Q: What does rev-vdW-DF2 with spin-orbit coupling give for 5-layer WS<sub>2</sub> with AbA BcB CaC AbA BcB stacking (stacking notation starts at the bottom, capitals mark anions) (remark: not checked against measurements)?
A: The CB edge position (0.53 of the way from the zone centre to K) vs. top vacuum level is -4.544 eV, the layer 1 contribution to the CBM (layers counted from the bottom) is 33 %, the layer 2 contribution to the CBM (layers counted from the bottom) is 39 %, the layer 3 contribution to the CBM (layers counted from the bottom) is 20 %, the layer 4 contribution to the CBM (layers counted from the bottom) is 6 % and the layer 5 contribution to the CBM (layers counted from the bottom) is 1 %.

Task: estimate the transition-state theory on ωB97M-V//r2SCAN+rVV10 result for the reaction [C2H3O2]* + HfI4 → I* + [C2H3O2]HfI3 at a full inhibitor layer of acetic acid (bound by AcOH + OH* → C2H3O2* + H2O; 3.4 per nm²) on amorphous SiO<sub>2</sub> with 4.1×10¹⁴ OH/cm² (cell footprint 1.45 nm², gas pressure set to 10 Pa) (remark: not checked against measurements; one patch of a glass that a learned potential made; the slab has a lower form; with estimated vibrations).
Answer: log10(net TOF / s⁻¹) at 150 °C, without competing reactions -11.6, log10(net TOF / s⁻¹) at 250 °C, without competing reactions -6.9 and log10(net TOF / s⁻¹) at 350 °C, without competing reactions -4.2

Task: estimate the PBEsol ΔSCF on HSE06 geometries result for an Al atom (bonded to 3 O at 1.77 to 2.01 Å; 1.6 Å from the defect's centre; 3.7 Å into the amorphous Al2O3 from the interface) at an O vacancy (charge 0; 5.1 Å into the amorphous Al2O3 from the interface) in a stack of non-crystalline Al<sub>2</sub>O<sub>3</sub> layer over a non-crystalline InGaZnO<sub>4</sub> underlayer (remark: atoms' shifts narrowly missed their lab check; one small model of the interface; the frozen core made Al's shifts 12% off in test molecules).
Answer: Al 2p XPS peak shift toward higher binding energy from the average position inside the amorphous Al<sub>2</sub>O<sub>3</sub> before the defect is introduced -0.69 eV, initial-state (IS) core-level shift ΔE<sub>IS</sub> of Al 2p, with the mean binding energy inside the defect-free amorphous Al<sub>2</sub>O<sub>3</sub> taken as zero 0.06 eV and ΔBE(Al 2p), final-state component, w.r.t. avg. BE inside defect-free a-Al<sub>2</sub>O<sub>3</sub> -0.75 eV

Task: estimate the RPBE result for interstitial O at the RuAl(110)/Ti-terminated TiN(111) interface (area per solute 1.64 nm², supercell with 13:21 surface cells, rotation angle 11.3°, in-plane strains in TiN of 1.7% and -1.2%) (remark: the same calculation in r2SCAN missed its lab check; an idealized interface, with no sites tried inside the TiN; the conductor would break within itself first).
Answer: free-surface minus interface segregation energy per solute atom (Rice-Wang, negative = embrittling), with the solute on the TiN fracture surface -2.47 eV

Q: What does RPBE on r2SCAN geometries give for S substituting for Ti at the I2 intrinsic stacking fault on (0001) in Ti (titanium) in P6<sub>3</sub>/mmc, #194 (remark: not checked against measurements; the reference site may not be converged; a lower structure may be missing)?
A: The segregation energy at the site closest to the fault plane (negative = bound) is -0.317 eV.

Task: estimate the ωB97M-V/SMD//B3LYP-D4 result for hydrolytic Si–N scission mediated by aqueous H<sub>2</sub>SO<sub>4</sub> in a Si(NH<sub>2</sub>)<sub>2</sub>F-NHSiH<sub>3</sub> cluster representing silicon nitride (3 extra explicit H2O, [preassociated etchant] = 1 M, associative mechanism) (remark: this method missed its lab check).
Answer: ΔE<sub>elec</sub> of the adduct intermediate Int3 vs. separated reactants -152.6 kJ mol⁻¹, ΔE<sub>el</sub>(TS4, H transfer) vs. separated reactants -146.7 kJ mol⁻¹, electronic energy change from the separate reactants to the fourth intermediate (adduct) -147.2 kJ mol⁻¹, electronic energy of the fifth transition state relative to the separated reactants (2 H transfers) -131.7 kJ/mol, electronic energy change from the separated reactants to the fifth intermediate (an adduct) -207.0 kJ mol⁻¹ and electronic energy of the sixth transition state relative to the separated reactants (Si-O breaks) -123.8 kJ/mol

Task: estimate the r2SCAN ΔSCF on r2SCAN+rVV10 geometries result for a surface Ti atom (bonded to 5 N, and to O of the adsorbate; 0.2 Å above the adsorbate-free surface's top heavy atom) beside intact adsorbed OH on pristine TiN (100) facet (coverage 0.86 × 10¹⁴ cm⁻²) (remark: its lab check passed, but had no case like this).
Answer: Ti 2p3/2 BE shift from the substrate signal 0.85 eV, initial-state contribution to the substrate-referenced titanium 2p3/2 binding-energy shift 0.80 eV and core-hole screening contribution to the Ti 2p3/2 BE shift relative to the substrate signal 0.05 eV

Q: What does PBEsol give for perovskite (BaTiO<sub>3</sub>)_8 containing 1 substitutional Ca at Ba positions (stress-free, space group Cm, pseudocubic axes a ≤ b ≤ c, single domain at 0 K and fixed strain) (remark: the same calculation in r2SCAN+rVV10 missed its lab check; functionals give different space groups; seems to include a switch that may be irreversible; the cell is polar, so this may be a frozen ferroelectric's response)?
A: The effective k value along b over ±1 MV/cm is 260, the induced polarization along b at 1 MV/cm (stiffer sense) is 7.38 μC/cm², the volumetric capacitive energy density at 1 MV cm⁻¹ along b, for the field sign giving the smaller induced polarization is 3.35 J/cm³, the b-axis polarization induced by a 1 MV/cm field of the softer polarity is 38.48 μC/cm² and the energy storage density at 1 MV/cm along b, in the softer direction is 5.92 J/cm³.

Q: What does rev-vdW-DF2 give for the reaction Al(acac)I2* → AlI2* + acac* on Al/Co-terminated CoAl(110) (acac: acetylacetonate) (remark: this method missed its lab check; an adsorbate has partly split; the program warned about an electronic state; the barrier may be far too high, as the path may not begin at the reactant's lowest pose)?
A: The intrinsic activation energy of the surface step, from the adsorbed reactant is 1.57 eV.

Q: What does binary-encounter-Bethe (BEB) theory on Hartree-Fock orbitals with an ωB97M-V threshold give for gaseous GaMe3(SMe2) (name: (dimethyl sulfide)trimethylgallium) (remark: not checked against measurements)?
A: The total ionisation cross section σ<sub>ion</sub> for 10 eV electrons is 0.391 Å², the total ionisation cross section σ<sub>ion</sub> for 12 eV electrons is 1.32 Å², the total ionisation cross section σ<sub>ion</sub> for 15 eV electrons is 3.26 Å², the total ionisation cross section σ<sub>ion</sub> for 20 eV electrons is 8.16 Å², the total ionisation cross section σ<sub>ion</sub> for 30 eV electrons is 15.1 Å² and the total ionisation cross section σ<sub>ion</sub> for 50 eV electrons is 20.7 Å².

Task: estimate the optB88-vdW//rev-vdW-DF2 result for the reaction Al(CH3)2Cl2* + TaCl4* → Ta(CH3)Cl4* + Al(CH3)Cl2* on Al-terminated Al3Ta(110) (remark: this method puts whole depositions too far uphill; the program warned about an electronic state).
Answer: reaction energy for separately adsorbed reactants and products 0.48 eV

Task: estimate the rev-vdW-DF2 result for the formation of 2 nitrogen adatoms from adsorbed N<sub>2</sub> on silicon-terminated IrSi(011) in the b < a < c cell setting (remark: a much lower path may exist).
Answer: nitrogen–nitrogen distance in the transition structure (bond being broken) 2.06 Å, imaginary frequency of the transition state (magnitude, rigid slab) 326 cm^-1, net Bader charge of the adsorbate at the transition state -2.27 e and ZPE correction to E<sub>a</sub>,fwd -0.02 eV

Q: What does HSE06 (relaxed in HSE06) give for interstitial Cl in amorphous In-Zn oxide (In:Zn = 1:3) (at a site where it rests at charge -1 as a chloride ion, with Cl bonded to Zn at 2.40 Å, Zn at 2.40 Å, Zn at 2.41 Å, Zn at 2.61 Å, Fermi level at the conduction band minimum, against ½Cl2) (remark: a learned potential made the glass; not checked against measurements; one site in one model)?
A: The energy of formation for charge state -1 is -0.21 eV.

Task: estimate the HSE06 result for Zn<sub>Si</sub>-O<sub>i</sub> in Si (silicon) (charge -1, spin 1/2, about Cs symmetry, nucleus: Si with 4 Si at 2.36 to 2.37 Å, 5.56 Å from the atom with the most spin) (remark: the isotropic part lacks core polarization).
Answer: A<sub>iso</sub>(²⁹Si) -41.8 MHz and axial spin-dipolar term b of the ²⁹Si A-tensor (A∥ = a<sub>iso</sub> + 2b) -5.87 MHz

Q: What does r2SCAN+rVV10 give for the reaction C2F3O2* + H2 → CF3COOH + H* at a full inhibitor layer of CF3COOH (bound by CF3COOH + OH* → C2O2F3* + H2O; 3.6 per nm²) on amorphous Al2O3 with 7.2 OH per nm² (1.11 nm² cell) (remark: one patch of a glass that a learned potential made; the slab has a lower form)?
A: The QTAIM charge of the reacting Al atom at the transition state is 2.58 e.

Task: estimate the r2SCAN result for an O atom (bonded to 2 In and 2 Zn; 2.93 Å from the defect) at interstitial H (charge -1; as H on metal; nearest metals In at 1.7 Å, In at 2.1 Å, In at 3.1 Å, Ga at 3.2 Å and Ga at 3.4 Å) in amorphous indium gallium zinc oxide with an atomic ratio of In:Ga:Zn = 4:1:1 (remark: not checked against measurements; a learned potential made the glass; usually not the lowest form at this charge; without the cell's charged background, about 0.2 eV higher per unit of positive charge; with the core hole its sign may differ).
Answer: initial-state ΔBE(O 1s) vs. the O mean in the defect-free film -0.17 eV and initial-state ΔBE(O 1s) vs. the same atom without the defect -0.21 eV